compound  space group  system  theory  remark  result
the gas-phase dissociation PCl2(NHtBu)⁺ → PCl(NHtBu)⁺ + Cl  -  -  ωB97M-V//ωB97X-D3(BJ)  not checked against measurements; the ion is at best metastable  energy of dissociation at 0 K 1.41 eV
ferroelectric Pca2_1 Hf0.5Zr0.5O2(001) film sandwiched between W(110) electrodes under short-circuit conditions  -  8 cation planes thick, ordered alloy, bcc W strained to fit the film, abrupt single-domain model, polarization counted from cubic fluorite, with W in place of all the outermost cations and 1 O added for each outermost cation at its top interface, polarized toward the top interface  r²SCAN+rVV10  not checked against measurements  fraction of the bulk out-of-plane polarization retained at the center of the film 99 %
isolated Co adatom on Mo(110) with 25% Si in the top layer  -  -  DFT-PBEsol  not checked against measurements; functionals disagree on its spin; the added element's arrangement is assumed  minimum activation energy for surface diffusion by hopping 0.787 eV; exchange diffusion barrier with a surface atom 0.647 eV
cristobalite-like germanium diselenide  I-42d  Si on the Se site, chemical potentials referenced to the elemental phases  hybrid DFT (HSE06)  not checked against measurements  formation energy ΔEf with the Fermi level at the center of the bandgap 2.34 eV; lowest-formation-energy charge state at midgap 0.00 e; formation energy at the VBM for charge state +2 1.14 eV; formation energy at the VBM for charge state 0 2.34 eV; formation energy at the VBM for charge state -2 5.44 eV
amorphous InGaZnO4 cooled from the melt at 270 K/ps  -  In atom (bonded to 5 O; 3.39 Å from the defect) at interstitial H (charge -1; as a hydroxyl; nearest metals Zn at 2.4 Å, Zn at 2.5 Å, Ga at 2.5 Å, Zn at 2.9 Å and Zn at 3.1 Å)  LAK on r²SCAN geometries  such values missed their lab check, which had only other elements; a learned potential made the glass; metals trap two of the electrons, and in HSE06 such forms are almost never as stable as charge +1  ¹¹⁵In C_Q -144 MHz
rutile TiO2 with 2 Al for Ti and 1 O vacancy in 16 formula units  -  lowest arrangement found, (110) film clamped to the lattice of MoO2, space group C2, the ideal rutile cell's axes a ≤ b, single domain at 0 K and fixed strain  r²SCAN+rVV10 with PBEsol's Born charges and ε∞  this method missed its lab check; the rutile cell can't hold a distortion that may lower it; functionals disagree on whether it's polar; for one orientation of the dopants; undoped rutile TiO2 comes out much too soft  average total (electronic + ionic) dielectric constant 385; static out-of-plane permittivity 53.2; static εr (E ∥ a) 181; static dielectric constant along b 181; static dielectric tensor component εcc 790
wurtzite AlN  P63mc  Hf on Al's site next to a vacancy of Al, in the lowest form on its migration path  DFT-PBEsol  a rival form or path lies close; not checked against measurements  min eig(Pij), elastic dipole tensor, q = -2, EF − E_VBM = 0 (positive for expansion) -13.9 eV; middle eigenvalue of the elastic dipole tensor, charge state -2, EF at the valence band maximum (positive for lattice expansion) 24.9 eV; largest principal value of the elastic dipole tensor in charge state -2 with the Fermi level at the VBM (positive for lattice expansion) 27.7 eV
aq. reaction producing SiF2(OOH)(OSiH3) + SiH3(OH) from SiF2(OSiH3)2 + H2O2  -  1 M in pure H2O, no dissociation, no explicit solvent waters  PBE0-D3(BJ)/SMD//B3LYP-D4  checked against only a few measurements  ΔG of reaction (25 °C) 44.4 kJ mol⁻¹
reaction Ru(dmpd)* → Ru(CH3C(CH)CHC(CH2)CH3)* + H* on Ru(10-15)  -  dmpd: 2,4-dimethylpentadienyl  harmonic transition-state theory on RPBE//rev-vdW-DF2  -  log10 of the forward rate constant in s⁻¹ at 200 °C 2.3; log10 of the forward rate constant in s⁻¹ at 300 °C 4.1; log10 of the forward rate constant in s⁻¹ at 400 °C 5.5; lg(k_rev/s⁻¹) at 300 °C, site-normalised, unit coverages -0.2
Sc-doped rutile TiO2 with 2 Sc replacing Ti and 1 O vacancy per 8 formula units  -  min-energy config. found, (110) film, +2% biaxial strain, SG Imm2, ideal rutile axes, a ≤ b  DFT (LDA)  the same calculation in PBEsol on the r2SCAN+rVV10 structure missed its lab check; for one orientation of the dopants  ε∞,aa 6.02; ε∞ along b 6.02; ε∞ (E ∥ c) 6.69
Si(111), with one OH on each top Si atom  -  band of the O-H stretch of OH bonded to Si (9 modes per cell), 1.2 nm² cell  r²SCAN+rVV10  an idealized termination  ω_harm (intensity-weighted mean) 3769 cm⁻¹; anharmonic frequency (Morse estimate) 3580 cm⁻¹; harmonic vibrational frequency upon H-to-D isotopic substitution 2744 cm⁻¹
an isolated pair of neutral N atoms  -  lowest electronic state found, relative to the separate atoms  scalar-relativistic MP2  not checked against measurements  pair potential V(r) at r = 0.7 Å 24.17 eV; pair potential V(r) at r = 0.8 Å 4.286 eV; pair potential V(r) at r = 0.9 Å -5.172 eV; pair potential V(r) at r = 1 Å -9.073 eV
gas-phase dissociation AlH3(NHMe2) → AlH3 + HNMe2  -  -  r²SCAN-D4//ωB97X-D3(BJ)  not checked against measurements  0 K bond dissociation energy 1.40 eV
OSG (SiCOH) with one methyl group per three Si atoms (modeled as Si30C10O55H30)  -  one H2 molecule  rev-vdW-DF2 on r²SCAN+rVV10 geometries  not checked against measurements; the glass is a bond-switching model  E_sol (most stable site, vs. free gas, < 0 if bound, median of 5 cells) -0.12 eV
GaF3 bulk  R-3c  etch reaction GaF3(s) + HCl(g) → GaF2Cl(g) + HF(g)  r²SCAN+rVV10  -  energy change of the overall reaction per etched atom 2.51 eV
amorphous indium zinc oxide with an atomic In:Zn ratio of 1:3  -  O atom (bonded to 1 In and 3 Zn; 3.94 Å from the defect) at interstitial H (charge +1; as a hydroxyl; nearest metals Zn at 2.3 Å, Zn at 2.4 Å, Zn at 2.4 Å, Zn at 2.6 Å and Zn at 2.6 Å)  HSE06 on r²SCAN geometries  such values missed their lab check; a learned potential made the glass  nuclear quadrupole coupling constant C_Q of ¹⁷O -2.87 MHz
4H-silicon carbide  -  Ir at an interstitial site, total magnetic moment 1 μB for q = +2 and 0 μB for q = +1, metastable configuration at q = +1  DD-r²SCAN + one-dimensional multiphonon theory with HSE06 coupling  one charge is never the lowest (negative U); a lower electronic state was found; such values missed their lab check badly, and real capture can be far faster  direct NMP hole capture cross section, 300 K, charge state +1 1.3e-21 cm²
amorphous gallium zinc oxide with an atomic Ga:Zn ratio of 2:1  -  O atom (bonded to 2 Ga and 1 Zn at 1.85 to 1.87 Å), quenched sample no. 2, free of defects  r²SCAN with semicore states  such values missed their lab check; a learned potential made the glass  nuclear quadrupole coupling constant C_Q of ¹⁷O 4.92 MHz
amorphous Si3N4 film surface with NH2 and NH site densities of 4.3 and 4.3 nm⁻², respectively  -  reaction Mo(CO)6 → MoC6O6(NH2)* (in which the surface's Si-N bond parts, with what it took from the surface in brackets) at a full inhibitor layer of methanesulfonic acid (bound by MeSO3H + NH2* → CH3SO3* + NH3; 3.4 per nm²), less one molecule per cell,, surface cell area 1.16 nm², p = 10 Pa  transition-state theory on optB88-vdW//r²SCAN+rVV10  not checked against measurements; its edge-sharing tetrahedra may be unusually reactive; one patch of a glass that a learned potential made; the product can fall back, so it assumes a further step that takes 1 s; the slab has a lower form; with estimated vibrations  log10 of the net rate per site in s⁻¹ at 150 °C, ignoring competing reactions -17.1; log10 of the net rate per site in s⁻¹ at 250 °C, ignoring competing reactions -16.1; log10 of the net rate per site in s⁻¹ at 350 °C, ignoring competing reactions -15.6
TiO2 in the rutile structure with P on 2 of the Ti sites and N on 2 of the O sites in 8 formula units  -  lowest-energy arrangement identified, unstressed, C2, a ≤ b in the ideal rutile setting, single-domain constant-strain response at 0 K  DFT (LDA)  the same calculation in r2SCAN+rVV10 missed its lab check; the rutile cell is partly reconstructed; the cell is polar, so this may be a frozen ferroelectric's response; undoped rutile TiO2 comes out much too soft  minimum principal static relative permittivity 24.4; middle principal value of the diagonalised static permittivity tensor 27.2; ε_static (largest eigenvalue) 54.0
MIM structure with a monoclinic HfO2(010) dielectric and TiN(001) electrodes  -  mean line of the regular N atoms inside the electrode in a stack  PBEsol ΔSCF on r²SCAN geometries  one small model of the interface; the stack has a lower, rebuilt form  N 1s core-level binding energy referenced to EF and calibrated against one experimental peak 397.26 eV
α-cristobalite SiO2(101) with 4.9 single silanols per nm²  -  reaction O-GaMe2* + NH3 → O-GaMe(NH2)* + CH4 (co-reactant's ligand exchange; following O-H* + GaMe3 → O-GaMe2* + CH4; the grafted Ga is bonded to one O and one OH of the surface), 1.63 nm² cell  transition-state theory on ωB97M-V//r²SCAN+rVV10  r2SCAN+rVV10 missed its lab check on barriers  log10 of the surface reaction rate constant in s⁻¹, starting from the adsorbed state, at 400 °C 0.9
the gas-phase reaction Al(CH3CH(CH3)O)(C2H5)2 → AlH(CH3CH(CH3)O)(C2H5) + C2H4  -  -  PBE0-D3(BJ)  -  ν‡ (magnitude of the imaginary frequency) 644 cm⁻¹; length of the breaking C-H bond in the transition state 1.741 Å; length of the breaking Al-C bond in the transition state 2.142 Å; Al···H distance in the TS geometry (bond making) 1.676 Å
Co  P63/mmc  cleavage through a sheet of Mg on Co sites in the (0001) plane, 4.78 Mg per nm² or 1 per 4 primitive cells of the plane, neutral cell, cut between atomic planes 1.98 Å apart, with Mg on the relaxed surface after cleaving  DFT-PBEsol  -  net Bader charge of magnesium 1.36 e; minimum Mg-Co distance 2.627 Å; Mg height above the topmost host atom 0.93 Å; Mg magnetic moment 0.04 μB
the gas-phase reaction Sc(NHMe)3 → Sc(NHMe)2 + NHMe  -  -  a collision-limit estimate on PBE0-D3(BJ)  not checked against measurements  log10(k∞,max/s⁻¹) at 200 °C -22.3; log10(k∞,max/s⁻¹) at 300 °C -15.1; log10(k∞,max/s⁻¹) at 400 °C -10.1
single Cr atom on free-standing graphene with a C monovacancy whose 3 edge atoms are substituted by N  -  -  r²SCAN+rVV10  not checked against measurements; the saddle is unconfirmed; leaving the opening costs more  trans-sheet penetration energy barrier measured from the as-landed position 1.95 eV
porous OSG (SiCOH) with CH3/Si = 2/3 (Si27C18O45H54 cell)  -  one H2 molecule, lowest-energy site in one cell, centered 2.7 Å from the nearest atom of the pristine glass, shortest H–H contact 2.56 Å  PBE0-D3(BJ) on r²SCAN+rVV10 geometries  not checked against measurements; the glass is a bond-switching model  incorporation energy E_inc (free-gas reference, negative means bound) -0.11 eV
amorphous indium gallium oxide with an atomic In:Ga ratio of 1:1  -  O atom (bonded to 4 In and 1 Ga; 2.96 Å from the defect) at interstitial H (charge -1; as H on metal; nearest metals Ga at 1.6 Å, In at 1.8 Å, Ga at 3.3 Å, In at 3.3 Å and In at 3.5 Å)  LAK on r²SCAN geometries  such values missed their lab check; a learned potential made the glass; usually not the lowest form at this charge; includes a lasting rearrangement of the glass; the sign means little, as η is near 1  nuclear quadrupole coupling constant C_Q of ¹⁷O 1.80 MHz
wurtzite AlN with 4.17% B and 4.17% Gd on the cation sublattice  -  zero stress, single Al44B2Gd2N48 SQS, monodomain state  r²SCAN+rVV10  not checked against measurements  piezoelectric tensor element e33 1.51 C m⁻²; piezoelectric tensor element e31 -0.56 C m⁻²; piezoelectric tensor element e15 -0.32 C m⁻²; piezoelectric stress constant e31,f of a clamped thin film -1.03 C m⁻²
monoclinic arsenic triselenide  -  F at an interstitial site  r²SCAN+rVV10 with HSE06 band edges  a lower state may be missing  (+/-) transition level above the valence band 0.65 eV; (+/-) transition level below the conduction band 1.35 eV
isolated neutral Nb–Nb diatomic system  -  state: lowest found, energy reference: free atoms  scalar-relativistic MP2  not checked against measurements  pair potential V(r) at r = 0.5 Å 2468.3 eV; pair potential V(r) at r = 0.6 Å 1372.1 eV; pair potential V(r) at r = 0.7 Å 821.7 eV; pair potential V(r) at r = 0.8 Å 502.4 eV; pair potential V(r) at r = 0.9 Å 303.2 eV; pair potential V(r) at r = 1 Å 180.8 eV
Al-Re compound Al6Re  Cmcm  Al antisite on the Re site  r²SCAN + dilute-defect thermodynamics  not checked against measurements  low-T effective defect formation energy, E_f^eff, for the on-stoichiometry crystal 1.27 eV